Calculated properties

| compound | symmetry | method | average volume per atom [Å3/atom] |
|---|---|---|---|
| Sc2InAlN4 | Cmmm, #65 | DFT (r2SCAN) | 11.0 |